DFT results

formula	symmetry	theory	remark	Voigt–Reuss–Hill shear modulus [GPa]	Hill-averaged Young's modulus [GPa]	elastic tensor component C11 [GPa]	elastic tensor component C12 [GPa]	elastic tensor component C13 [GPa]	elastic tensor component C33 [GPa]
Si3P4	P63/m	GGA-PBE	doubtful	28.87	76.87	110.8	64.53	47.75	142.5